Calculated properties

Task: estimate the ωB97X-D3(BJ) result for the gas-phase oxidative addition Pt(acac)2 + CH3CH2I → Pt(C2H5)(acac)2I (acac: acetylacetonate).
Answer: net charge on the Pt atom in reactant 1 by Hirshfeld partitioning 0.34 e, separation between the C and I atoms of the second reactant's reacting bond 2.13 angstrom, MBO of the reacting C–I bond in reactant 2 1.03 and C Hirshfeld charge (reaction site, second reactant) -0.08 e